First-principles data

Task: estimate the transition-state theory on optB88-vdW//r²SCAN+rVV10 result for the reaction O-[C8H11O2Si]* + MoO2Cl2 → O-MoOCl2(O[C8H11O2Si])* at a full inhibitor layer of trimethoxy(phenyl)silane (bound by SiPh(OMe)3 + H* → SiC8H11O2* + CH4O; 2.1 per nm²) on amorphous SiO2 with 4.1 OH per nm² (1.45 nm² cell, gas at 10 Pa) (remark: not checked against measurements; one patch of a glass that a learned potential made; the slab has a lower form; with estimated vibrations).
Answer: log10(k/s⁻¹) from the adsorbed state at 400 °C 3.1